Computed values

Q: What does r²SCAN+rVV10 give for P-3m1 Sb2Te(0001) on P63/mmc SrCuAs(11-20) (remark: this method failed a lab check: work of separation)?
A: The work of separation is 0.710 J/m².

Q: What does r²SCAN+rVV10 give for an AlP(110)/InGaZnO₄(112̄0) junction?
A: The work of separation is 1.38 J/m², the shortest distance across is 1.71 Å and the interface dipole is 0.798 eV.

Task: estimate the r²SCAN+rVV10 result for a Cr₂AlC(0001)/rhombohedral InSe(0001) junction, lattice match 2 (remark: this method failed a lab check: work of separation).
Answer: work of separation 1.72 J/m²

Task: estimate the HSE06 + spin-orbit coupling result for the HgCdS (Hg content 50%)/Zn₀.₇₅Mg₀.₂₅S₀.₄₃₇₅Te₀.₅₆₂₅ heterojunction, (001) orientation, at the in-plane lattice constant of InP.
Answer: electron barrier from the first layer into the second 1.58 eV, hole barrier from the first layer into the second -0.562 eV, calculated first layer's gap 1.16 eV and calculated second layer's gap 2.17 eV

Task: estimate the r²SCAN+rVV10 with HSE06 band edges result for the Bi₁₂GeO₂₀(100)/Zr₃GeO₈(001) heterojunction.
Answer: valence offset (film less substrate) 0.827 eV and conduction offset (film less substrate) -1.52 eV

Task: estimate the r²SCAN+rVV10 result for Fm-3m SrO(100) on P42/nmc HfO2(001).
Answer: work of separation 0.951 J/m², shortest distance across 2.56 Å and interface dipole -2.02 eV

Task: estimate the r²SCAN+rVV10 with HSE06 band edges result for the cubic HfO₂(111)/HfS₂(0001) heterojunction, lattice match 2.
Answer: valence offset (film less substrate) -0.905 eV and conduction offset (film less substrate) 2.68 eV

Q: What does r²SCAN+rVV10 with HSE06 band edges give for RuO₂(110) on SiO₂(001) (P4₁2₁2) (remark: this method failed a lab check: a barrier's change between two metals on one substrate)?
A: The electron barrier is 4.70 eV and the hole barrier is 2.85 eV.

Q: What does r²SCAN+rVV10 give for an InTaO₄(010)/CuInSe₂(101) junction?
A: The work of separation is 0.674 J/m², the shortest distance across is 2.14 Å and the interface dipole is -0.402 eV.

Q: What does r²SCAN+rVV10 give for Fm-3m TiN(100) on F-43m TiPtGe(100)?
A: The shortest distance across is 2.04 Å and the interface dipole is -1.67 eV.

Q: What does r²SCAN+rVV10 give for a Pm(0001)/TiTc(100) junction?
A: The work of separation is 3.72 J/m², the shortest distance across is 2.59 Å and the contact potential is -0.916 eV.

Q: What does r²SCAN+rVV10 give for a ZrSiSe(001)/tetragonal MoO₂(001) junction?
A: The work of separation is 1.23 J/m², the shortest distance across is 2.66 Å and the contact potential is 0.585 eV.

Q: What does r²SCAN+rVV10 with HSE06 band edges give for the Na₂O(111)/CdBr₂(0001) [4H polytype] heterojunction?
A: The valence offset (film less substrate) is 2.89 eV and the conduction offset (film less substrate) is 2.60 eV.

Q: What does r²SCAN+rVV10 give for CuZn(110) bonded to Hf-ended SrHfO₃(101) (orthorhombic perovskite structure) (remark: this method failed a lab check: a work of adhesion's change between two substrates)?
A: The work of separation is 1.13 J/m², the work of adhesion (at most twice the metal's surface energy) is 1.13 J/m² and the contact angle is 107 degrees.

Q: What does r²SCAN+rVV10 give for Im-3m Ta(110) on Pnma Sb2Se3(100)?
A: The shortest distance across is 2.50 Å and the interface dipole is 0.154 eV.

Task: estimate the r²SCAN+rVV10 result for the 2D heterostructure ZrS₃/SnS.
Answer: binding energy 16.9 meV/Å², spacing 3.39 Å and interface dipole 0.0854 eV

Task: estimate the r²SCAN+rVV10 result for R-3m RbHoO2(10-14) on Pnma BaSi2O5(100).
Answer: work of separation 0.712 J/m², shortest distance across 2.48 Å and interface dipole 0.627 eV

Task: estimate the a dielectric-dependent hybrid + spin-orbit coupling result for the β-Al₀.₂₅In₀.₂₅Ga₁.₅O₃/β-Al₀.₅In₀.₅GaO₃ heterojunction, (001) orientation, at the in-plane lattice constant of β-Al₀.₂₅In₀.₂₅Ga₁.₅O₃.
Answer: electron barrier from the first layer into the second -0.000641 eV, calculated first layer's gap 4.93 eV and calculated second layer's gap 4.76 eV

Task: estimate the r²SCAN+rVV10 result for a Ca₂SnO₄(010)/TiO₂(110) (P4₂/mnm) junction.
Answer: work of separation 1.39 J/m², shortest distance across 1.79 Å and interface dipole -2.47 eV

Task: estimate the r²SCAN+rVV10 result for an Al(100)/K₂PtCl₄(111) junction (remark: this method failed a lab check: work of separation).
Answer: work of separation 0.686 J/m²

Task: estimate the r²SCAN+rVV10 result for a Hf(101̄0)/BaS(100) junction (remark: this method failed a lab check: work of separation).
Answer: work of separation 1.16 J/m²

Task: estimate the r²SCAN+rVV10 with HSE06 band edges result for WSi₂(001) on WO₃(001) (remark: this method failed a lab check: a barrier's change between two metals on one substrate).
Answer: electron barrier -0.591 eV and hole barrier 2.26 eV

Task: estimate the a dielectric-dependent hybrid + spin-orbit coupling result for the La₀.₅Y₀.₅ScO₃/K₀.₅Ag₀.₅Ta₀.₅Nb₀.₅O₃ heterojunction, (001) orientation, at the in-plane lattice constant of K₀.₅Ag₀.₅TaO₃.
Answer: hole barrier from the first layer into the second -0.404 eV, calculated first layer's gap 6.35 eV and calculated second layer's gap 3.11 eV

Task: estimate the r²SCAN+rVV10 with HSE06 band edges result for P63/mmc Zr(10-10) on P21/c HfO2(10-1) (remark: this method failed a lab check: a barrier's change between two metals on one substrate).
Answer: electron barrier 0.999 eV and hole barrier 4.67 eV